| Crystal | Symmetry | Functional | Shear modulus [GPa] | Elastic modulus [GPa] |
|---|---|---|---|---|
| Na2Mg5Al4P8 | P1, No. 1 | r2SCAN | 27 | 69 |